Calculated properties

Crystal	Space group	Case	Theory	Remark	Result
MgPb2Se3	P-3m1	(10-10) surface, 10.8 Å film	SevenNet-l3i5 (machine-learned potential)	-	γ_surf 0.34 J/m2
rhombohedral RaGa₂Br₆	R3, no. 146	ultrathin sheet, 2-layer slab	rVV10	doubtful	conduction band minimum below the vacuum level 4.03 eV
trigonal Nb₅V₃C₃N₅	P3m1, no. 156	Hf dopant on a Nb site (site 1 of 5), dopant: Hf, 5%	r²SCAN	-	unit-cell parameter a 2.927 Å; lattice parameter c 22.23 Å; mean distance between the dopant and its 6 nearest neighbours 2.254 Å; atomic volume change ΔΩ/Ω_0 0.351 %
rhombohedral Sr₂AsAt	R3̄m, no. 166	-	r²SCAN	-	atomic volume 37.5 A^3/atom
cubic cerium monoxide (CeO)	Fm3̄m, no. 225	(001) face, 14.8 Å thin film	r²SCAN	-	γ_surf 1.19 J/m2
trigonal NbGaF₆	P312, no. 149	Mo dopant on a Nb site, substitution level 1/6	HSE	doubtful	calculated largest energy gap near the Fermi level 1.257 eV
rhombohedral Li₄SrBi₂	R3̄m, no. 166	neutral vacancy on the Li sublattice (6-fold site), pure-element reservoirs, 49-atom supercell	TM	doubtful: it includes the strain energy of another functional's geometry	E_form 1.29 eV
tetragonal Sc₄TiIr₅	P4/mmm, no. 123	(110) face, 4.4 Å thin film	r²SCAN	doubtful	DOS within ~0.2 eV of E_F 0.598 states/eV per atom